Calculated properties

Zn3S2Se (P2_1, no. 4), P_S center (site 1 of 2), site fraction 1/8 | SCAN (remark: doubtful) | total magnetization of the cell 0.330 μ_B | highest spin magnetic moment among all atomic sites 0.074 μ_B
MoSSe (P-6m2), neutral Mo-on-Se antisite, 24-atom cell | LDA (remark: doubtful) | total magnetization of the cell 1.992 μ_B | highest spin magnetic moment among all atomic sites 1.609 μ_B
epsilon-MoO3, vanadium-for-Mo substitution, site fraction 1/8 | r²SCAN (remark: doubtful: the moment doesn't fit the electron count, so bands are partly filled on this k-mesh) | total magnetization of the cell 0.552 μ_B | highest spin magnetic moment among all atomic sites 0.113 μ_B
ordered MgS0.75Te0.25 (P3m1, no. 156), I_Te center, site fraction 1/4 | LAK | total magnetization of the cell 1 μ_B | highest spin magnetic moment among all atomic sites 0.026 μ_B
ordered In0.5Ga0.25Al0.25As (P-42m, no. 111), V_In^{0} center, 32-atom simulation cell | LDA (remark: doubtful) | total magnetization of the cell 0.413 μ_B | highest spin magnetic moment among all atomic sites 0.058 μ_B
Ge7Si5 (P3m1, no. 156), As_Si center (site 2 of 5), site fraction 1/15 | GGA-PBE (remark: doubtful) | total magnetization of the cell 0.264 μ_B | highest spin magnetic moment among all atomic sites 0.018 μ_B
stishovite (SiO2) (P4_2/mnm, no. 136), V_Si^{0} center, 24-atom simulation cell | GGA-PBEsol (remark: doubtful: the moment doesn't fit the electron count, so bands are partly filled on this k-mesh) | total magnetization of the cell 3.072 μ_B | highest spin magnetic moment among all atomic sites 0.453 μ_B
baddeleyite-type NbNO (P2_1/c, no. 14), C_N center, with 12.5% carbon | GGA-PBE | total magnetization of the cell 0.984 μ_B | highest spin magnetic moment among all atomic sites 0.422 μ_B
Ga2InN3 (P3m1, no. 156), Zn_Ga center (site 3 of 4), site fraction 1/12 | GGA-PBEsol (remark: doubtful) | total magnetization of the cell 0.245 μ_B | highest spin magnetic moment among all atomic sites 0.028 μ_B
Al4PAs2Sb (R3m), Si substituting for Sb, 1 in 4 | GGA-PBEsol (remark: doubtful: the moment doesn't fit the electron count, so bands are partly filled on this k-mesh) | total magnetization of the cell 0.559 μ_B | highest spin magnetic moment among all atomic sites 0.051 μ_B
AgMnPO4 (P-1), Sn substituting for P (site 1 of 2), 1 in 4 | TPSS | total magnetization of the cell 19 μ_B | highest spin magnetic moment among all atomic sites 4.535 μ_B
neighborite (MgNaF3), V_F^{0} center (3-fold site), 40-atom simulation cell | r²SCAN | total magnetization of the cell 1 μ_B | highest spin magnetic moment among all atomic sites 0.019 μ_B